DFT results

rhombohedral BaSrAsI (space group R3m) was studied in r²SCAN+rVV10, where its bulk modulus B0 equals 29 GPa. triclinic La4Co3RuO12 (space group P-1) was studied in r²SCAN+U, where its effective valence band density of states (300 K) equals 5.6e+19 cm^-3, its E(VB) − E(VB−1) in the spin channel of the valence-band maximum equals 0.11 eV and its energy spacing ΔE between the α- and β-spin valence-band tops equals 0.05 eV. tetragonal LaCmO2Br2 (space group P4mm) was studied in r²SCAN+rVV10, where its number of electrons in occupied 5d states per La atom equals 1.2, its occupied La 5d band centre relative to the VBM equals -2.42 eV, its number of electrons in occupied 4f states per La atom equals 0.2, its occupied La 4f band centre relative to the VBM equals -1.43 eV, its Cm 6d electron count per atom (filled states) equals 1.2 and its centre of the filled Cm 6d band with respect to the valence band maximum equals -2.35 eV. Within r²SCAN+rVV10, PuBr3-type neodymium bromide is found to have an avg. Bader charge (Nd) of 2.03 e and an avg. Bader charge (Br) of -0.68 e.